Computed values

With HSE06, we obtain for monoclinic Ca₇CuO₁₂Pt₂ [No. 5] a computed ε(lowest unoccupied) − ε(highest occupied) of 3.167 eV and a largest atomic spin magnetic moment of 0.710 Bohr magnetons.

Calculations on a neutral Ni-on-Br antisite in CsNiC2N2Br [I4/mmm] (28-atom cell) with PBEsol (remark: doubtful: the moment doesn't fit the electron count, so bands are partly filled on this k-mesh) yield a computed ε(lowest unoccupied) − ε(highest occupied) of 0.000 eV.

With LDA, we obtain for a tellurium dopant on a chlorine site (Te_Cl) in a sheet of Cl₂HfS₂ (substitution level 1/12) a computed ε(lowest unoccupied) − ε(highest occupied) of 0.367 eV.

Calculations on a neutral missing phosphorus atom (v_P) (site 2 of 3) in tetragonal Al₅GaP₆ [No. 115] (48-atom supercell) with PBEsol yield a computed ε(lowest unoccupied) − ε(highest occupied) of 0.000 eV.

With HSE06, we obtain for the neutral germanium self-interstitial (Geᵢ) in orthorhombic GeOSr₃ [No. 74] (30-atom supercell) a computed ε(lowest unoccupied) − ε(highest occupied) of 0.000 eV.

With r²SCAN+D4, we obtain for In9Ga3SbSe11 [P3] (far pair) a computed ε(lowest unoccupied) − ε(highest occupied) of 0.000 eV.

With r2SCAN, we obtain for a neutral zirconium-on-hafnium antisite defect (Zr_Hf) (site 2 of 4) in a sheet of Hf₄Se₈Te₂Zr (30-atom supercell) (remark: doubtful: the cell may not be fully relaxed) a computed ε(lowest unoccupied) − ε(highest occupied) of 0.129 eV.

Calculations on K3NaZn2Sn2 [Pm] with PBEsol yield a computed ε(lowest unoccupied) − ε(highest occupied) of 0.134 eV.